Task: estimate the HSE12s result for the (110) surface of tetragonal La₅AgZn₄ [P4/mmm, #123] (film thickness 10.5 Å) (remark: doubtful: the cells may differ in a second way, such as a distortion that only some of them made, so their differences needn't come from the stated change).
Answer: electron work function 2.94 eV